Calculated properties

rev-vdW-DF2 predicts that BaF6Fr2Pb [#146] (remark: doubtful: it includes the strain energy of another functional's geometry) has a formation energy referenced to the R3c phases of FrPbF3 and FrBaF3 of -0.165 meV per atom.